Calculated properties

crystal  symmetry  theory  formation enthalpy [eV/atom]
Pb5CdSe6  C2/m  DFT-r2SCAN  -0.67
ScZrIn  P63/mmc  PET-OMat-S (machine-learned potential)  -0.31
BaAl2S4  P4/nbm  DFT-PBEsol  -1.52
Pd8NiPt3  P1  SevenNet-l3i5 (machine-learned potential)  0.00